{"formula": "vapor-phase reaction between the acetylacetonato complex Rh(acac) and CH4 yielding RhH(acac)(CH3)", "case": "acac: acetylacetonate", "xc": "transition-state theory with Eckart tunneling on CCSD(T)//ωB97X-D3(BJ)", "remark": "the same calculation in ωB97M-V missed its lab check on rates; a ground state's spin is unsure; needs a change of spin, so may be far slower; overstated, as the saddle lies below the reactants; may be far slower at low pressure; its basis overbinds saddles with such heavy atoms, so the barrier is probably too low", "common logarithm of the limiting high-pressure second-order rate constant in cm³/(molecule·s) at 100 °C via the singlet pathway": -9.2, "common logarithm of the limiting high-pressure second-order rate constant in cm³/(molecule·s) at 200 °C via the singlet pathway": -9.3, "common logarithm of the limiting high-pressure second-order rate constant in cm³/(molecule·s) at 300 °C via the singlet pathway": -9.6, "common logarithm of the limiting high-pressure second-order rate constant in cm³/(molecule·s) at 400 °C via the singlet pathway": -10.0}
{"formula": "gas-phase abstraction Ni(EtCp)2 + H → Ni(cyclo[C(CH2CH2)CHCHCHCH])(EtCp) + H2", "xc": "transition-state theory with Eckart tunneling on PBE0-D3(BJ)//ωB97X-D3(BJ)", "remark": "not checked against measurements; spin-contaminated; part of the path wasn't followed, so the barrier may be higher", "base-10 logarithm of the limiting high-pressure rate constant k∞ in cm³ molecule⁻¹ s⁻¹ at 100 °C": -15.0, "base-10 logarithm of the limiting high-pressure rate constant k∞ in cm³ molecule⁻¹ s⁻¹ at 200 °C": -14.2, "base-10 logarithm of the limiting high-pressure rate constant k∞ in cm³ molecule⁻¹ s⁻¹ at 300 °C": -13.7, "base-10 logarithm of the limiting high-pressure rate constant k∞ in cm³ molecule⁻¹ s⁻¹ at 400 °C": -13.2}
{"formula": "gas-phase reaction HfI4 + cyclo[OSiH2OSiH2OSiH2] → Hf(OSiH2OSiH2OSiH2I)I3", "case": "second reactant: a molecular model of a siloxane ring of three Si; surface modeled: silica", "xc": "transition-state theory with Eckart tunneling on ωB97M-V//ωB97X-D3(BJ)", "remark": "not checked against measurements", "base-10 logarithm of the limiting high-pressure rate constant k∞ in cm³ molecule⁻¹ s⁻¹ at 100 °C": -23.0, "base-10 logarithm of the limiting high-pressure rate constant k∞ in cm³ molecule⁻¹ s⁻¹ at 200 °C": -21.2, "base-10 logarithm of the limiting high-pressure rate constant k∞ in cm³ molecule⁻¹ s⁻¹ at 300 °C": -20.1, "base-10 logarithm of the limiting high-pressure rate constant k∞ in cm³ molecule⁻¹ s⁻¹ at 400 °C": -19.2}
{"formula": "the gas-phase protolysis SiBr4 + CH3OH → SiBr3OCH3 + HBr", "xc": "transition-state theory with Eckart tunneling on ωB97M-V//ωB97X-D3(BJ)", "remark": "this method missed its lab check on rates", "base-10 logarithm of the limiting high-pressure rate constant k∞ in cm³ molecule⁻¹ s⁻¹ at 100 °C": -22.5, "base-10 logarithm of the limiting high-pressure rate constant k∞ in cm³ molecule⁻¹ s⁻¹ at 200 °C": -20.7, "base-10 logarithm of the limiting high-pressure rate constant k∞ in cm³ molecule⁻¹ s⁻¹ at 300 °C": -19.5, "base-10 logarithm of the limiting high-pressure rate constant k∞ in cm³ molecule⁻¹ s⁻¹ at 400 °C": -18.7}
{"formula": "homogeneous gas reaction SiCl4 + CH3 → SiCl3 + CH3Cl (abstraction route)", "xc": "transition-state theory with Eckart tunneling on PBE0-D3(BJ)//ωB97X-D3(BJ)", "base-10 logarithm of the limiting high-pressure rate constant k∞ in cm³ molecule⁻¹ s⁻¹ at 100 °C": -27.4, "base-10 logarithm of the limiting high-pressure rate constant k∞ in cm³ molecule⁻¹ s⁻¹ at 200 °C": -24.1, "base-10 logarithm of the limiting high-pressure rate constant k∞ in cm³ molecule⁻¹ s⁻¹ at 300 °C": -22.0, "base-10 logarithm of the limiting high-pressure rate constant k∞ in cm³ molecule⁻¹ s⁻¹ at 400 °C": -20.5}
{"formula": "gas-phase reaction between WOCl4 and BH3 yielding the addition product WH(BH2O)Cl4", "xc": "transition-state theory with Eckart tunneling on ωB97M-V//ωB97X-D3(BJ)", "remark": "not checked against measurements; may be far slower at low pressure", "base-10 logarithm of the limiting high-pressure rate constant k∞ in cm³ molecule⁻¹ s⁻¹ at 100 °C": -14.0, "base-10 logarithm of the limiting high-pressure rate constant k∞ in cm³ molecule⁻¹ s⁻¹ at 200 °C": -13.7, "base-10 logarithm of the limiting high-pressure rate constant k∞ in cm³ molecule⁻¹ s⁻¹ at 300 °C": -13.5, "base-10 logarithm of the limiting high-pressure rate constant k∞ in cm³ molecule⁻¹ s⁻¹ at 400 °C": -13.3}
{"formula": "Mo(N(CH3)2)4 + SiH4 → Mo(N(CH3)2)3(SiH3) + HN(CH3)2 (silylation, gas phase)", "xc": "transition-state theory with Eckart tunneling on PBE0-D3(BJ)//ωB97X-D3(BJ) (ωB97X-V for some structures)", "remark": "not checked against measurements; needs a change of spin, so may be far slower", "common logarithm of the limiting high-pressure second-order rate constant in cm³/(molecule·s) at 100 °C via the singlet pathway": -27.7, "common logarithm of the limiting high-pressure second-order rate constant in cm³/(molecule·s) at 200 °C via the singlet pathway": -24.8, "common logarithm of the limiting high-pressure second-order rate constant in cm³/(molecule·s) at 300 °C via the singlet pathway": -22.7, "common logarithm of the limiting high-pressure second-order rate constant in cm³/(molecule·s) at 400 °C via the singlet pathway": -21.3}
{"formula": "gas-phase abstraction Ru(PhEt)(chd) + OH → Ru(cyclo[C(CHCH3)CHCHCHCHCH])(chd) + H2O", "case": "PhEt: ethylbenzene, chd: 1,3-cyclohexadiene", "xc": "transition-state theory with Eckart tunneling on r2SCAN-D4//ωB97X-D3(BJ)", "remark": "not checked against measurements; in ωB97M-V at 300 °C it's limited by collisions, so only an upper bound; overstated, as the saddle lies below the reactants; a second search found a slower path, over a saddle", "base-10 logarithm of the limiting high-pressure rate constant k∞ in cm³ molecule⁻¹ s⁻¹ at 100 °C": -9.3, "base-10 logarithm of the limiting high-pressure rate constant k∞ in cm³ molecule⁻¹ s⁻¹ at 200 °C": -9.2, "base-10 logarithm of the limiting high-pressure rate constant k∞ in cm³ molecule⁻¹ s⁻¹ at 300 °C": -9.2, "base-10 logarithm of the limiting high-pressure rate constant k∞ in cm³ molecule⁻¹ s⁻¹ at 400 °C": -9.1}
{"formula": "reaction of SiCl(CH3)3 with HCl to form SiCl2(CH3)2 and CH4 in the gas phase", "xc": "transition-state theory with Eckart tunneling on CCSD(T)//ωB97X-D3(BJ)", "remark": "the same calculation in ωB97M-V missed its lab check on rates", "base-10 logarithm of the limiting high-pressure rate constant k∞ in cm³ molecule⁻¹ s⁻¹ at 100 °C": -36.7, "base-10 logarithm of the limiting high-pressure rate constant k∞ in cm³ molecule⁻¹ s⁻¹ at 200 °C": -31.8, "base-10 logarithm of the limiting high-pressure rate constant k∞ in cm³ molecule⁻¹ s⁻¹ at 300 °C": -28.6, "base-10 logarithm of the limiting high-pressure rate constant k∞ in cm³ molecule⁻¹ s⁻¹ at 400 °C": -26.3}
{"formula": "gas-phase silylation RhCp(CO)2 + SiH4 → Rh(SiH3)(CO)2 + CpH", "xc": "transition-state theory with Eckart tunneling on ωB97M-V//ωB97X-D3(BJ)", "remark": "not checked against measurements; a lower saddle may exist", "base-10 logarithm of the limiting high-pressure rate constant k∞ in cm³ molecule⁻¹ s⁻¹ at 100 °C": -32.8, "base-10 logarithm of the limiting high-pressure rate constant k∞ in cm³ molecule⁻¹ s⁻¹ at 200 °C": -28.7, "base-10 logarithm of the limiting high-pressure rate constant k∞ in cm³ molecule⁻¹ s⁻¹ at 300 °C": -26.0, "base-10 logarithm of the limiting high-pressure rate constant k∞ in cm³ molecule⁻¹ s⁻¹ at 400 °C": -24.0}
{"formula": "protolysis reaction WCl5(g) + (CH3)2NNH2(g) → W(CH3N(CH3)NH)Cl4(g) + HCl(g)", "xc": "transition-state theory with Eckart tunneling on r2SCAN-D4//ωB97X-D3(BJ)", "remark": "the same calculation in ωB97M-V missed its lab check on rates; overstated, as the saddle lies below the reactants; strong spin-orbit coupling is left out", "base-10 logarithm of the limiting high-pressure rate constant k∞ in cm³ molecule⁻¹ s⁻¹ at 100 °C": -10.5, "base-10 logarithm of the limiting high-pressure rate constant k∞ in cm³ molecule⁻¹ s⁻¹ at 200 °C": -11.5, "base-10 logarithm of the limiting high-pressure rate constant k∞ in cm³ molecule⁻¹ s⁻¹ at 300 °C": -12.2, "base-10 logarithm of the limiting high-pressure rate constant k∞ in cm³ molecule⁻¹ s⁻¹ at 400 °C": -12.6}
{"formula": "ligand-exchange pathway from NbBr5 + Al(C2H5)3 to Nb(C2H5)Br4 + Al(C2H5)2Br in the gas phase", "xc": "transition-state theory with Eckart tunneling on r2SCAN-D4//ωB97X-D3(BJ)", "remark": "not checked against measurements; overstated, as the saddle lies below the reactants", "base-10 logarithm of the limiting high-pressure rate constant k∞ in cm³ molecule⁻¹ s⁻¹ at 100 °C": -10.3, "base-10 logarithm of the limiting high-pressure rate constant k∞ in cm³ molecule⁻¹ s⁻¹ at 200 °C": -11.5, "base-10 logarithm of the limiting high-pressure rate constant k∞ in cm³ molecule⁻¹ s⁻¹ at 300 °C": -12.4, "base-10 logarithm of the limiting high-pressure rate constant k∞ in cm³ molecule⁻¹ s⁻¹ at 400 °C": -12.9}
{"formula": "gas-phase oxidative addition MoCp2 + Si2H6 → Mo(SiH3)2Cp2", "xc": "transition-state theory with Eckart tunneling on PW6B95-D3(BJ)//ωB97X-D3(BJ)", "remark": "the same calculation in ωB97M-V missed its lab check on rates; needs a change of spin, so may be far slower; may be far slower at low pressure; a path in another spin may be far faster", "log₁₀ k∞ at 100 °C (triplet PES, k∞ in cm³ molec⁻¹ s⁻¹)": -18.6, "log₁₀ k∞ at 200 °C (triplet PES, k∞ in cm³ molec⁻¹ s⁻¹)": -17.7, "log₁₀ k∞ at 300 °C (triplet PES, k∞ in cm³ molec⁻¹ s⁻¹)": -17.1, "log₁₀ k∞ at 400 °C (triplet PES, k∞ in cm³ molec⁻¹ s⁻¹)": -16.7}
{"formula": "the gas-phase ligand exchange GaF3 + AlH3 → GaHF2 + AlH2F", "xc": "transition-state theory with Eckart tunneling on ωB97M-V//ωB97X-D3(BJ)", "remark": "not checked against measurements; in ωB97M-V at 300 °C it's limited by collisions, so only an upper bound; overstated, as the saddle lies below the reactants; the pair may be trapped as a complex", "base-10 logarithm of the limiting high-pressure rate constant k∞ in cm³ molecule⁻¹ s⁻¹ at 100 °C": -9.3, "base-10 logarithm of the limiting high-pressure rate constant k∞ in cm³ molecule⁻¹ s⁻¹ at 200 °C": -9.3, "base-10 logarithm of the limiting high-pressure rate constant k∞ in cm³ molecule⁻¹ s⁻¹ at 300 °C": -9.3, "base-10 logarithm of the limiting high-pressure rate constant k∞ in cm³ molecule⁻¹ s⁻¹ at 400 °C": -9.2}
{"formula": "ligand-exchange pathway from RhCl(PF3)2 + Si2H6 to RhH(PF3)2 + SiH3SiH2Cl in the gas phase", "xc": "transition-state theory with Eckart tunneling on PBE0-D3(BJ)//ωB97X-D3(BJ)", "remark": "not checked against measurements; overstated, as the saddle lies below the reactants; the pair may be trapped as a complex", "base-10 logarithm of the limiting high-pressure rate constant k∞ in cm³ molecule⁻¹ s⁻¹ at 100 °C": -10.1, "base-10 logarithm of the limiting high-pressure rate constant k∞ in cm³ molecule⁻¹ s⁻¹ at 200 °C": -9.8, "base-10 logarithm of the limiting high-pressure rate constant k∞ in cm³ molecule⁻¹ s⁻¹ at 300 °C": -9.8, "base-10 logarithm of the limiting high-pressure rate constant k∞ in cm³ molecule⁻¹ s⁻¹ at 400 °C": -10.2}
{"formula": "ligand-exchange pathway from AlF3 + SiH2Cl2 to AlHF2 + SiHCl2F in the gas phase", "xc": "transition-state theory with Eckart tunneling on ωB97M-V//ωB97X-D3(BJ)", "remark": "not checked against measurements", "base-10 logarithm of the limiting high-pressure rate constant k∞ in cm³ molecule⁻¹ s⁻¹ at 100 °C": -18.9, "base-10 logarithm of the limiting high-pressure rate constant k∞ in cm³ molecule⁻¹ s⁻¹ at 200 °C": -18.0, "base-10 logarithm of the limiting high-pressure rate constant k∞ in cm³ molecule⁻¹ s⁻¹ at 300 °C": -17.3, "base-10 logarithm of the limiting high-pressure rate constant k∞ in cm³ molecule⁻¹ s⁻¹ at 400 °C": -16.9}